Compound; Theory; Remark; Minimum Ta–S distance for defect charge -1 [Å]; Q_B(Ta) at q = -1 [e]
Ta_S in free-standing monolayer 2H-MoS2; hybrid DFT (HSE06); such sites, shapes and spins missed their lab check; 2.48; 1.03